First-principles data

a V_As centre in the near-interface region of Al<sub>2</sub>O<sub>3</sub> on cation-terminated In<sub>0.5</sub>Ga<sub>0.5</sub>As(001) (7.9 Å into the In0.5Ga0.5As from interface 2, the lower cation-terminated (001) face of In0.5Ga0.5As against Al2O3, at a site bonded to 2 Ga + 2 In) was studied in HSE (remark: one site in one model; this method missed its lab check), where its isotropic part of the 115In hyperfine tensor at the atom with the largest spin, charge state +2 equals 598.6 MHz. an O vacancy near the interface of amorphous HfO2 on amorphous InGaZn4O7 (5.5 Å into the amorphous InGaZn4O7 from interface 1, at a site bonded to 1 In + 3 Zn) was studied in HSE (remark: one site in one model; this method missed its lab check), where its isotropic part of the 115In hyperfine tensor at the atom with the largest spin, charge state +1 equals 3123.6 MHz. V_O near the a-SiO<sub>2</sub>/a-InGaZnO<sub>4</sub> interface, model 2 (3.4 Å into the amorphous InGaZnO4 from interface 2, at a site bonded to 1 Ga + 1 In + 1 Zn) was studied in HSE (remark: one site in one model; this method missed its lab check), where its isotropic part of the 115In hyperfine tensor at the atom with the largest spin, charge state +1 equals 6282.5 MHz. hafnium substituting for zinc together with added hydrogen near the amorphous Al<sub>2</sub>O<sub>3</sub>/amorphous InGaZn<sub>4</sub>O<sub>7</sub> interface (2.3 Å into the amorphous InGaZn4O7 from interface 1) was studied in HSE (remark: one site in one model; this method missed its lab check), where its isotropic part of the 115In hyperfine tensor at the atom with the largest spin, charge state +2 equals 4495.4 MHz. an O vacancy with 2 Y substituting for 2 neighboring Hf near the a-HfO<sub>2</sub>/a-InGaZnO<sub>4</sub> interface (0.0 Å into the amorphous HfO2 from interface 1) was studied in HSE (remark: one site in one model; this method missed its lab check), where its isotropic part of the 115In hyperfine tensor at the atom with the largest spin, charge state -1 equals 5442.1 MHz. Within HSE, an O vacancy plus 2 extra H atoms near the interface between (001)-oriented bixbyite In<sub>2</sub>O<sub>3</sub> and an amorphous Al<sub>2</sub>O<sub>3</sub> overlayer (7.3 Å into the bixbyite In2O3 from interface 1) (remark: one site in one model; the passivant doesn't stay bonded at the defect; this method missed its lab check) is found to have an isotropic part of the 115In hyperfine tensor at the atom with the largest spin, charge state +3 of 801.9 MHz. an O vacancy near the interface of amorphous Al2O3 on amorphous InGaZnO4 (2.0 Å into the amorphous Al2O3 from interface 1, at a site bonded to 2 Al + 1 In) was studied in HSE (remark: one site in one model; this method missed its lab check), where its isotropic part of the 115In hyperfine tensor at the atom with the largest spin, charge state +1 equals 3058.8 MHz. Within HSE, an O vacancy with added H near the interface of amorphous Al2O3 on amorphous In3GaZn2O8 (2.6 Å into the amorphous In3GaZn2O8 from interface 1) (remark: one site in one model; the passivant doesn't stay bonded at the defect; this method missed its lab check) is found to have an isotropic part of the 115In hyperfine tensor at the atom with the largest spin, charge state +2 of 6542.2 MHz. an O vacancy with added H near the interface of amorphous HfO2 on amorphous In3GaZn2O8 (0.1 Å into the amorphous HfO2 from interface 1) was studied in HSE (remark: one site in one model; the passivant doesn't stay bonded at the defect; this method missed its lab check), where its isotropic part of the 115In hyperfine tensor at the atom with the largest spin, charge state +2 equals 5693.5 MHz.